Simulation summary

crystal  space group  method  mass density [g cm⁻³]  energy above the lowest-energy combination of other phases [meV per atom]  cohesive energy [eV atom⁻¹]  total density of states (TDOS) at EF [per eV per atom]
La₄ON₃  Cmmm  r²SCAN  7.00  -1  6.09  0.20